DFT results

| Crystal | Case | Theory | Remark | Ir 4f7/2 core-level binding energy relative to E_F (calibrated against one experimental peak) [eV] | Ir 4f7/2 core-level shift with respect to the substrate line [eV] |
|---|---|---|---|---|---|
| Ir(111), with a quarter layer of O in fcc hollows (2×2) | surface Ir atom (bonded to 9 Ir, and to N of the adsorbate; 1.2 Å below the adsorbate-free surface's top heavy atom) beside intact adsorbed MeNH2, coverage 0.98 per nm² | RPBE ΔSCF on r2SCAN+rVV10 geometries | its lab check passed, but had no case like this | 60.54 | -0.27 |